Calculated properties

Formula; Space group; System; Theory; Average volume per atom [Å^3/atom]
Lu2Ni3Si5; #72; +2% uniaxial deformation along [010]; PET-OMat-S (machine-learned potential); 15
MgZnO2; #156; -3% uniaxial deformation along [11-20]; MACE-MPA-0 (machine-learned potential); 12